According to r2SCAN, Ti6SnBi [Pm-3] has a sizes of spin moments (with spin-orbit coupling, Ti) of 0.71 μB and a net spin moment (with spin-orbit coupling) of 6.10 μB per formula unit.
According to r2SCAN, Ni3Cu [P4/mmm] has a unscreened plasma energy of free electrons of 4.99 eV, a least unscreened plasma energy over polarisations of 4.10 eV, a plasmonic quality −ε1/ε2 at 633 nm of 0.73, a sunlight absorbed by an opaque piece of 28 %, a daylight through a 10 nm film of 22 % and a width of hyperbolic range of 0.00 eV.